VASP (PBE+U) run on MnO/MgO/Ag(100) under 2% compressive strain finished: E_vac − E_F = 2.85 eV, E_ord = 36.2 meV, film force per width F/w = -11.1 N/m, ideal work of separation = 0.357 J/m^2